DFT results

Calculations on the (01-11) surface of Cu18MgP18Sr17 (P-3m1, trigonal) with r2SCAN meta-GGA yield a surface energy σ of 0.99 J/m2.

Calculations on the (021) surface of CdPt3 (Cmmm, orthorhombic) with r2SCAN meta-GGA yield a surface energy σ of 1.35 J/m2.

With r2SCAN meta-GGA, we obtain for the (011) surface of B2CeRu2 (Fddd, orthorhombic) a surface energy σ of 2.02 J/m2.

Calculations on the (100) surface of Au4Ge2HgS7 (Cc, monoclinic) with r2SCAN meta-GGA yield a surface energy σ of 0.13 J/m2.

Calculations on the (111) surface of γ′-AlNi3 (Pm-3m, cubic) with r2SCAN meta-GGA yield a surface energy σ of 2.12 J/m2.

Calculations on the (110) surface of SZr3 (P42/n, tetragonal) with r2SCAN+rVV10 yield a surface energy σ of 1.79 J/m2.

Calculations on the (021) surface of AsHf2Zr (Cmcm, orthorhombic) with r2SCAN meta-GGA yield a surface energy σ of 1.93 J/m2.

With r2SCAN meta-GGA, we obtain for the (01-18) surface of Hf5Sn2 (R-3m) a surface energy σ of 1.58 J/m2.

Calculations on the (100) surface of Cu3NbTe4 (I-42m) with r2SCAN meta-GGA yield a surface energy σ of 0.25 J/m2.

Calculations on the (331) surface of OsRuV2 (Fm-3m, cubic) with r2SCAN meta-GGA yield a surface energy σ of 2.89 J/m2.

With r2SCAN meta-GGA, we obtain for the (11-20) surface of Sb3AsTe6 (R3m) a surface energy σ of 0.34 J/m2.

With r2SCAN meta-GGA, we obtain for the (100) surface of BaF5Ga (P212121, orthorhombic) (remark: perhaps lowered by a distortion) a surface energy σ of 0.51 J/m2.